First-principles data

[PBE] Fe4Co3Pd (P4/mmm): formation enthalpy = 0.01 eV per atom
[PBEsol] tetragonal Co3 Fe1 La4 Si4 (I-42m): formation enthalpy = -0.70 eV per atom
[SevenNet-l3i5 (machine-learned potential)] orthorhombic ordered Mg0.75Zn0.25O (Cmmm): formation enthalpy = -2.35 eV per atom
[LDA] orthorhombic Cu1 Pd1 Sn8 (C222) (remark: doubtful: it includes the strain energy of another functional's geometry): formation enthalpy = -0.11 eV per atom
[TPSS] tetragonal In1 Pd1 Sn4 Y2 (P4/mmm) (remark: doubtful: it includes the strain energy of another functional's geometry): formation enthalpy = -0.61 eV per atom
[r2SCAN] trigonal Lu1 O3 Y1 (P3m1) (remark: doubtful: it includes the strain energy of another functional's geometry): formation enthalpy = -3.80 eV per atom
[PBE] monoclinic ordered CdScAl0.5Ga0.5O4 (Pm) (remark: doubtful: it includes the strain energy of another functional's geometry): formation enthalpy = -2.34 eV per atom
[r2SCAN] rhombohedral ordered Ta0.5Nb0.5Si (R-3m) (remark: doubtful: it includes the strain energy of another functional's geometry): formation enthalpy = -0.13 eV per atom
[PBEsol] AgGaOTe (R3m): formation enthalpy = -0.39 eV per atom
[r2SCAN] beta-Sn3N4 (P63/m) (remark: doubtful: it includes the strain energy of another functional's geometry): formation enthalpy = 0.22 eV per atom
[MACE-MPA-0 (machine-learned potential)] rhombohedral ordered Al0.4Ga0.6P (R3m): formation enthalpy = -0.51 eV per atom
[r2SCAN] rhombohedral ordered Sc0.5Al0.5N (R-3m) (remark: doubtful: it includes the strain energy of another functional's geometry): formation enthalpy = -1.71 eV per atom